Relaxed structures from a DFT study of one B atom on free-standing pristine monolayer 1H-WSe2

They can include metastable forms, forms that only their symmetry keeps from distorting, and reference structures, such as a clean host or a free molecule. Many lattices were held, and may come from another functional. Learned potentials proposed many of the starting structures, and made any amorphous part.

A sheet (1 B, 54 Se and 27 W atoms, net moment 1 μB), relaxed in r2SCAN+rVV10:
82
Lattice="14.869 8.5846 0 -14.869 8.5846 0 0 0 17" pbc="T T F"
Se -0.001 3.853 6.642
Se -13.163 9.499 6.617
Se 13.16 9.499 6.616
Se -6.608 3.818 6.709
Se -3.29 3.829 6.719
Se 3.288 3.829 6.721
Se 6.605 3.818 6.709
Se -8.27 6.68 6.708
Se -4.96 6.677 6.71
Se -1.652 6.652 6.734
Se 1.65 6.651 6.734
Se 4.957 6.676 6.71
Se 8.268 6.68 6.708
Se -6.612 9.539 6.709
Se -3.306 9.528 6.711
Se -0.001 9.516 6.713
Se 3.304 9.527 6.711
Se 6.61 9.538 6.709
Se -9.919 9.551 6.706
Se 9.917 9.552 6.705
Se -4.958 12.396 6.706
Se -1.656 12.382 6.701
Se 1.654 12.381 6.701
Se 4.955 12.395 6.706
Se -0.001 15.237 6.682
Se -3.297 15.251 6.698
Se 3.295 15.252 6.698
W -0.001 1.893 8.124
W -1.621 16.202 8.34
W 1.62 16.203 8.342
W -3.288 1.927 8.355
W 3.285 1.925 8.356
W -1.619 4.737 8.4
W 1.616 4.737 8.4
W -4.96 4.775 8.375
W 4.957 4.775 8.375
W 8.264 4.77 8.369
W -9.929 7.637 8.364
W -6.616 7.631 8.371
W -3.313 7.627 8.379
W -0.001 7.619 8.386
W 3.311 7.627 8.378
W 6.613 7.631 8.371
W 9.927 7.638 8.364
W -8.263 10.496 8.37
W -4.958 10.49 8.372
W -1.652 10.48 8.371
W 1.65 10.48 8.371
W 4.955 10.49 8.372
W 8.26 10.496 8.37
W -3.302 13.347 8.365
W -0.001 13.337 8.359
W 3.299 13.347 8.365
W 6.603 13.355 8.369
Se -6.614 3.818 10.034
Se -3.312 3.816 10.043
Se 3.31 3.816 10.042
Se 6.611 3.818 10.034
Se -8.277 6.681 10.029
Se -4.968 6.677 10.04
Se -1.662 6.674 10.043
Se 1.659 6.674 10.042
Se 4.965 6.677 10.041
Se 8.275 6.682 10.029
Se -9.928 9.546 10.021
Se -6.614 9.539 10.034
Se -3.307 9.537 10.037
Se -0.001 9.532 10.04
Se 3.304 9.537 10.037
Se 6.611 9.539 10.034
Se 9.926 9.547 10.02
Se -4.954 12.401 10.032
Se -1.652 12.391 10.028
Se 1.649 12.39 10.028
Se 4.951 12.401 10.031
Se -0.001 15.236 10.022
Se -3.284 15.266 10.016
Se 3.283 15.266 10.017
Se -13.191 9.523 10.145
Se 13.193 9.525 10.137
B 0.003 2.043 10.242
Se -0.001 3.997 10.384

A sheet (1 B, 54 Se and 27 W atoms, net moment 1 μB), relaxed in r2SCAN+rVV10:
82
Lattice="14.869 8.5846 0 -14.869 8.5846 0 0 0 17" pbc="T T F"
Se -13.087 9.467 6.599
Se 3.336 3.824 6.719
Se 0.019 3.871 6.657
Se -8.24 6.665 6.743
Se -4.933 6.659 6.749
Se -1.637 6.651 6.749
Se 1.679 6.659 6.74
Se 4.987 6.674 6.74
Se -9.877 9.538 6.73
Se -6.579 9.526 6.741
Se -3.281 9.521 6.745
Se 0.022 9.513 6.745
Se 3.329 9.523 6.743
Se 6.637 9.529 6.748
Se 13.191 9.501 6.671
Se -8.225 12.395 6.737
Se -4.927 12.391 6.747
Se -1.633 12.383 6.745
Se 1.671 12.382 6.741
Se 4.981 12.382 6.745
Se -0.004 15.246 6.74
Se 3.321 15.234 6.733
Se -6.585 3.803 6.75
Se -3.281 3.789 6.768
Se 8.298 6.674 6.75
Se 9.95 9.537 6.768
Se -3.269 15.259 6.765
W 0.079 1.872 8.095
W -3.251 1.883 8.435
W 3.317 1.931 8.359
W -1.627 4.742 8.411
W 1.677 4.738 8.392
W -8.242 4.759 8.409
W -4.94 4.756 8.417
W 4.987 4.762 8.396
W -9.901 7.625 8.394
W -6.589 7.62 8.407
W -3.284 7.616 8.411
W 0.022 7.603 8.406
W 3.33 7.615 8.404
W 6.637 7.62 8.409
W 9.943 7.624 8.421
W 13.246 7.657 8.428
W -8.231 10.487 8.399
W -4.932 10.48 8.408
W -1.629 10.475 8.407
W 1.674 10.473 8.404
W 4.979 10.478 8.409
W 8.281 10.485 8.417
W -6.58 13.346 8.407
W -3.277 13.338 8.413
W 0.018 13.337 8.405
W 3.324 13.333 8.402
W 1.643 16.202 8.367
Se -11.564 6.675 10.042
Se -9.911 9.543 10.04
Se -6.594 3.809 10.08
Se -3.286 3.807 10.081
Se 3.337 3.81 10.054
Se 1.679 6.648 10.061
Se -8.253 6.674 10.065
Se -4.94 6.667 10.074
Se -1.631 6.659 10.069
Se 4.982 6.663 10.066
Se 8.287 6.665 10.076
Se -13.215 9.536 10.084
Se -6.589 9.528 10.068
Se -3.281 9.524 10.072
Se 0.025 9.514 10.068
Se 3.325 9.521 10.068
Se 6.628 9.525 10.076
Se 9.93 9.531 10.081
Se -8.236 12.391 10.065
Se -4.933 12.387 10.072
Se -1.626 12.382 10.073
Se 1.673 12.383 10.067
Se 4.974 12.389 10.07
Se -3.275 15.245 10.077
Se 0.024 15.246 10.067
B -0.139 1.916 10.199
Se 0.018 3.896 10.273
Se 13.085 9.445 10.401

A sheet (1 B, 54 Se and 27 W atoms, net moment 1 μB), relaxed in r2SCAN+rVV10:
82
Lattice="14.869 8.5846 0 -14.869 8.5846 0 0 0 17" pbc="T T F"
Se 11.427 6.624 6.746
Se -6.593 3.806 6.838
Se -3.3 3.818 6.84
Se 3.303 3.823 6.839
Se 6.593 3.807 6.836
Se 0.001 3.86 6.787
Se -11.436 6.631 6.752
Se -8.208 6.663 6.834
Se -4.933 6.675 6.833
Se -1.648 6.686 6.84
Se 1.647 6.689 6.838
Se 4.932 6.678 6.832
Se 8.206 6.663 6.834
Se -9.882 9.525 6.839
Se -6.599 9.528 6.832
Se -3.298 9.546 6.834
Se 3.297 9.549 6.834
Se 6.599 9.531 6.832
Se 9.885 9.523 6.84
Se -13.161 9.557 6.849
Se -0.001 9.56 6.842
Se -4.983 12.38 6.841
Se -1.666 12.423 6.843
Se 1.662 12.425 6.842
Se 4.979 12.384 6.842
Se 13.17 9.549 6.854
Se -0.003 15.309 6.895
W 0.006 2.032 8.5
W -8.234 4.76 8.5
W -4.945 4.772 8.501
W -1.633 4.772 8.5
W 1.634 4.775 8.5
W 4.947 4.776 8.5
W 8.233 4.76 8.5
W -12.949 7.536 8.5
W 12.934 7.519 8.5
W -9.862 7.6 8.5
W -6.576 7.626 8.5
W -3.296 7.64 8.5
W 0 7.646 8.5
W 3.294 7.643 8.499
W 6.575 7.628 8.5
W 9.86 7.596 8.5
W -11.522 10.501 8.5
W -8.245 10.482 8.5
W -4.959 10.477 8.5
W -1.661 10.512 8.5
W 1.659 10.513 8.5
W 4.958 10.48 8.5
W 8.246 10.481 8.5
W 11.527 10.496 8.5
W -3.35 13.371 8.5
W -0.002 13.362 8.5
W 3.344 13.374 8.5
B -0.017 16.92 8.501
Se 13.17 9.548 10.146
Se -0.003 15.309 10.105
Se -6.593 3.805 10.164
Se -3.3 3.818 10.161
Se 3.303 3.823 10.16
Se 6.593 3.807 10.164
Se 0.001 3.86 10.212
Se -11.437 6.631 10.249
Se -8.208 6.663 10.166
Se -4.932 6.675 10.168
Se -1.647 6.687 10.16
Se 1.647 6.689 10.161
Se 4.932 6.678 10.167
Se 8.206 6.663 10.166
Se -9.882 9.525 10.161
Se -6.599 9.528 10.169
Se -3.298 9.546 10.166
Se 3.298 9.548 10.165
Se 6.598 9.531 10.168
Se 9.885 9.523 10.16
Se -13.161 9.557 10.151
Se -0.001 9.56 10.158
Se -4.984 12.381 10.159
Se -1.666 12.423 10.157
Se 1.662 12.425 10.158
Se 4.979 12.384 10.159
Se 11.427 6.624 10.254

A sheet (1 B, 54 Se and 27 W atoms, net moment 1 μB), relaxed in r2SCAN+rVV10:
82
Lattice="14.869 8.5846 0 -14.869 8.5846 0 0 0 17" pbc="T T F"
Se 0.001 3.996 6.728
Se -3.285 3.828 6.845
Se 3.286 3.83 6.844
Se 6.589 3.803 6.841
Se -8.26 6.664 6.843
Se -4.963 6.675 6.833
Se -1.668 6.73 6.838
Se 1.667 6.731 6.837
Se 4.961 6.676 6.833
Se 8.256 6.664 6.843
Se -9.936 9.524 6.84
Se -6.63 9.525 6.835
Se -3.327 9.542 6.832
Se 3.325 9.544 6.832
Se 6.628 9.526 6.835
Se 9.935 9.523 6.84
Se -0.001 9.552 6.835
Se -4.984 12.375 6.835
Se -1.675 12.369 6.838
Se 1.672 12.371 6.838
Se 4.979 12.379 6.835
Se 8.278 12.388 6.841
Se -3.356 15.201 6.78
Se -0.001 15.157 6.831
Se 3.35 15.206 6.782
Se -1.619 0.953 6.885
Se 1.622 0.957 6.883
B -0.014 0.221 8.499
W -3.295 1.913 8.5
W 3.295 1.915 8.5
W 0.001 2.273 8.5
W -4.944 4.774 8.5
W -1.627 4.829 8.5
W 1.628 4.831 8.5
W 4.944 4.775 8.5
W -9.932 7.602 8.5
W -6.611 7.622 8.501
W 6.609 7.624 8.5
W 9.929 7.6 8.5
W -3.327 7.65 8.501
W 0 7.662 8.501
W 3.326 7.652 8.5
W -8.281 10.474 8.5
W -4.981 10.478 8.501
W -1.67 10.478 8.501
W 1.667 10.479 8.501
W 4.978 10.48 8.5
W 8.279 10.474 8.5
W -6.623 13.336 8.5
W -3.336 13.332 8.5
W -0.002 13.284 8.501
W 3.331 13.336 8.501
W 6.62 13.338 8.501
W -1.762 16.067 8.5
W 1.754 16.074 8.5
Se -1.619 0.953 10.115
Se 1.622 0.957 10.117
Se -3.285 3.827 10.155
Se 3.285 3.829 10.156
Se 6.589 3.803 10.16
Se -8.26 6.664 10.158
Se -4.962 6.674 10.168
Se -1.668 6.729 10.163
Se 1.667 6.731 10.163
Se 4.961 6.676 10.167
Se 8.256 6.664 10.158
Se -9.936 9.524 10.16
Se -6.631 9.525 10.166
Se -3.327 9.543 10.169
Se 3.325 9.544 10.169
Se 6.628 9.527 10.165
Se 9.935 9.523 10.16
Se -0.001 9.551 10.167
Se -4.983 12.375 10.166
Se -1.675 12.37 10.163
Se 1.672 12.371 10.163
Se 4.979 12.379 10.166
Se 8.278 12.387 10.159
Se -3.356 15.201 10.22
Se -0.001 15.158 10.169
Se 3.35 15.207 10.219
Se 0.001 3.996 10.272

A sheet (1 B, 54 Se and 27 W atoms, net moment 1 μB), relaxed in r2SCAN+rVV10:
82
Lattice="14.869 8.5846 0 -14.869 8.5846 0 0 0 17" pbc="T T F"
Se 1.599 1.212 6.693
Se -0.033 4.073 6.735
Se -1.619 0.955 6.849
Se 3.299 3.884 6.836
Se -9.931 9.513 6.838
Se 0 15.073 6.815
Se -6.596 3.808 6.876
Se -3.292 3.846 6.862
Se 6.604 3.811 6.865
Se -8.277 6.66 6.887
Se -4.97 6.682 6.867
Se 4.979 6.693 6.866
Se 8.283 6.67 6.869
Se -1.679 6.761 6.872
Se 1.672 6.757 6.871
Se -6.623 9.531 6.866
Se -3.329 9.546 6.877
Se 3.333 9.543 6.889
Se 6.639 9.528 6.878
Se 9.946 9.532 6.856
Se 0.005 9.55 6.887
Se -1.665 12.343 6.887
Se 1.69 12.342 6.918
Se -4.959 12.39 6.868
Se 4.986 12.364 6.881
Se -3.281 15.23 6.858
Se 3.293 15.182 6.895
B 0.365 0.302 8.136
W -0.01 2.299 8.443
W -3.273 1.92 8.505
W 3.315 1.948 8.459
W -4.947 4.778 8.53
W 1.625 4.843 8.506
W 4.951 4.786 8.52
W -1.65 4.859 8.524
W -9.949 7.62 8.533
W -6.616 7.628 8.532
W 3.341 7.648 8.544
W 6.635 7.622 8.536
W 9.949 7.624 8.524
W -3.338 7.655 8.543
W -0.004 7.664 8.546
W -8.288 10.474 8.516
W -4.979 10.493 8.538
W 8.298 10.478 8.532
W -6.603 13.345 8.528
W -3.307 13.331 8.54
W 6.618 13.328 8.547
W -1.582 16.091 8.515
W -1.669 10.461 8.555
W 1.669 10.456 8.568
W 4.995 10.474 8.555
W -0.01 13.263 8.565
W 3.364 13.283 8.581
W 1.604 15.862 8.638
Se 1.593 0.923 9.995
Se -1.571 0.981 10.103
Se -6.579 3.802 10.197
Se -3.283 3.824 10.175
Se 3.279 3.821 10.155
Se -8.27 6.677 10.187
Se -4.975 6.674 10.203
Se -1.677 6.732 10.207
Se 1.672 6.716 10.197
Se 4.982 6.669 10.202
Se 8.291 6.669 10.188
Se -9.968 9.548 10.168
Se -6.642 9.536 10.192
Se -3.343 9.54 10.216
Se -0.005 9.533 10.23
Se 3.343 9.524 10.225
Se 6.659 9.518 10.205
Se 9.972 9.537 10.181
Se -1.686 12.343 10.221
Se 1.681 12.342 10.232
Se -8.275 12.389 10.177
Se -4.97 12.395 10.203
Se 5.014 12.352 10.241
Se -3.282 15.255 10.193
Se -0.005 3.978 10.259
Se -0.059 15.098 10.307
Se 3.374 15.182 10.292

A sheet (1 B, 54 Se and 27 W atoms, net moment 1 μB), relaxed in r2SCAN+rVV10:
82
Lattice="14.869 8.5846 0 -14.869 8.5846 0 0 0 17" pbc="T T F"
Se 1.623 1.033 6.616
Se -0.08 15.244 6.628
Se 3.317 15.251 6.64
Se -3.339 3.833 6.706
Se -0.035 3.82 6.702
Se 3.291 3.813 6.707
Se 6.59 3.821 6.71
Se -8.304 6.696 6.734
Se -4.986 6.69 6.712
Se -1.677 6.688 6.709
Se 1.629 6.677 6.71
Se 4.934 6.684 6.711
Se 8.237 6.687 6.71
Se 11.541 6.696 6.706
Se -9.928 9.527 6.718
Se -6.627 9.549 6.711
Se -3.324 9.55 6.711
Se -0.019 9.548 6.712
Se 3.281 9.545 6.712
Se 6.578 9.55 6.713
Se 9.875 9.551 6.707
Se 13.173 9.554 6.69
Se -4.969 12.414 6.712
Se -1.66 12.409 6.712
Se 1.646 12.417 6.726
Se 4.912 12.421 6.734
Se 8.221 12.417 6.715
W -13.243 7.649 8.126
W -0.052 1.892 8.344
W -4.989 4.782 8.374
W -1.681 4.778 8.369
W 1.629 4.761 8.367
W 4.938 4.775 8.371
W 8.242 4.78 8.372
W -9.979 7.625 8.399
W -6.629 7.648 8.379
W -3.328 7.641 8.374
W -0.022 7.636 8.372
W 3.28 7.634 8.373
W 6.585 7.639 8.374
W 9.888 7.644 8.372
W 13.2 7.667 8.353
W -11.575 10.473 8.354
W -8.276 10.499 8.375
W -4.975 10.505 8.374
W -1.67 10.5 8.374
W 1.634 10.496 8.378
W 4.927 10.494 8.379
W 8.23 10.506 8.374
W 11.529 10.507 8.366
W -3.313 13.371 8.371
W -0.001 13.371 8.366
W 3.272 13.409 8.4
W 6.576 13.367 8.386
Se -3.335 3.827 10.033
Se -0.027 3.802 10.019
Se 3.283 3.805 10.021
Se 6.591 3.825 10.035
Se -8.281 6.694 10.042
Se -4.978 6.688 10.038
Se -1.674 6.683 10.034
Se 1.628 6.67 10.031
Se 4.932 6.681 10.035
Se 8.24 6.686 10.035
Se 11.555 6.698 10.026
Se -3.324 9.55 10.036
Se -0.021 9.542 10.037
Se 3.279 9.537 10.042
Se 6.584 9.545 10.039
Se -9.929 9.551 10.043
Se -6.625 9.554 10.041
Se 9.883 9.552 10.034
Se 13.174 9.557 10.03
Se -4.968 12.417 10.033
Se -1.662 12.414 10.028
Se 1.629 12.402 10.045
Se 4.927 12.402 10.042
Se 8.233 12.411 10.042
Se 1.631 0.975 10.119
Se -0.061 15.246 10.175
B 1.734 16.132 10.243
Se 3.439 15.178 10.384
